Computed values

The (11-20) surface plane of rhombohedral LiSbO<sub>3</sub> (lithium antimonate) (R3c) (against: InP) was studied in r2SCAN+rVV10 (remark: about 1.4 eV less on a face of like energy), where its ionization potential (semilocal DFT) equals 8.62 eV and its electron affinity (semilocal DFT) equals 5.82 eV.
Within r2SCAN+rVV10, the T2-MgAl<sub>2</sub>C<sub>2</sub> (11-20) surface (against: water) is found to have an ionization potential (semilocal DFT) of 4.77 eV and an electron affinity (semilocal DFT) of 2.65 eV.
Within r2SCAN+rVV10, the rock-salt cesium fluoride (100) surface (against: Si) is found to have an ionization potential (semilocal DFT) of 5.89 eV and an electron affinity (semilocal DFT) of -0.19 eV.
Within r2SCAN+rVV10, the monoclinic Cd<sub>5</sub>Zn(OH)S<sub>5</sub>Cl (001) surface (P2<sub>1</sub>/m) is found to have an ionization potential (semilocal DFT) of 7.20 eV and an electron affinity (semilocal DFT) of 5.34 eV.
Within r2SCAN+rVV10, the trigonal Ga<sub>2</sub>AlGe<sub>3</sub>As<sub>3</sub>O<sub>18</sub> (0001) surface (P312) (against: Si) is found to have an ionization potential (semilocal DFT) of 9.59 eV and an electron affinity (semilocal DFT) of 6.70 eV.
the orthorhombic SiAsSe (001) surface (Pnna) (against: water) was studied in r2SCAN+rVV10, where its ionization potential (semilocal DFT) equals 5.72 eV and its electron affinity (semilocal DFT) equals 3.55 eV.
the wolframite-type nickel molybdate (010) surface (P2/c) was studied in r2SCAN+U+rVV10 (remark: about 1.0 eV more on a face of like energy), where its ionization potential (semilocal DFT) equals 6.76 eV and its electron affinity (semilocal DFT) equals 4.33 eV.
the orthorhombic ordered Mg<sub>0.5</sub>Zn<sub>0.5</sub>O (100) surface (Pna2<sub>1</sub>) was studied in r2SCAN+rVV10 (remark: about 0.3 eV more on a face of like energy), where its ionization potential (semilocal DFT) equals 6.12 eV and its electron affinity (semilocal DFT) equals 3.43 eV.
Within r2SCAN+rVV10, the rhombohedral Li<sub>2</sub>BiTaO<sub>6</sub> (10-10) surface (R3) (remark: from the mean of two faces 0.7 eV apart; a learned potential puts a cut that couldn't be used 0.31 J/m² lower) is found to have an ionization potential (semilocal DFT) of 7.63 eV and an electron affinity (semilocal DFT) of 5.62 eV.
Within r2SCAN+rVV10, the orthorhombic Na<sub>3</sub>LiP<sub>2</sub>O<sub>7</sub> (001) surface (C222<sub>1</sub>) is found to have an ionization potential (semilocal DFT) of 6.31 eV and an electron affinity (semilocal DFT) of 0.45 eV.
The (11-1) surface of LaBiO4 (P2/c) was studied in r²SCAN (remark: about 0.3 eV less on a face of like energy), where its ionization potential (semilocal DFT) equals 7.06 eV and its electron affinity (semilocal DFT) equals 5.64 eV.
Within r2SCAN+rVV10, the beta-tellurium trioxide (21-31) surface (atoms: as cut) is found to have an ionization potential (semilocal DFT) of 7.55 eV and an electron affinity (semilocal DFT) of 5.47 eV.
Within r2SCAN+U+rVV10, the rhombohedral Ni<sub>6</sub>Mo<sub>2</sub>Sb<sub>2</sub>O<sub>17</sub> (0001) surface (R32) is found to have an ionization potential (semilocal DFT) of 8.83 eV and an electron affinity (semilocal DFT) of 5.85 eV.
The (11-1) surface of Ag2SiS3 (C2/m) was studied in r2SCAN+rVV10, where its ionization potential (semilocal DFT) equals 6.04 eV and its electron affinity (semilocal DFT) equals 4.30 eV.
Within r2SCAN+rVV10, the (11-2) surface plane of monoclinic BiO(AsO<sub>4</sub>) (C2/c) is found to have an ionization potential (semilocal DFT) of 7.71 eV and an electron affinity (semilocal DFT) of 6.28 eV.
Within r2SCAN+rVV10, the (10-10) surface of InClF2 (P3221) (remark: from the mean of two faces 0.4 eV apart) is found to have an ionization potential (semilocal DFT) of 9.34 eV and an electron affinity (semilocal DFT) of 6.14 eV.